Q: What does PBEsol give for tetragonal BaSrTa2O6 [P4/mmm]?
A: The elastic stiffness c44 is 64.49 GPa, the Poisson's ratio (Voigt–Reuss–Hill average) is 0.298, the longitudinal wave velocity of the polycrystalline aggregate is 6.114 km/s, the transverse sound velocity v_t of the polycrystalline aggregate is 3.282 km/s and the Debye temperature from elastic constants is 461.4 K.

Task: estimate the PBE result for tetragonal ScSi2NbO8 [I-4m2].
Answer: cell length a 6.542 angstrom, unit-cell edge length c 5.949 angstrom, mass per unit volume 4.200 g/cm^3 and average nearest-neighbour interatomic distance 1.711 angstrom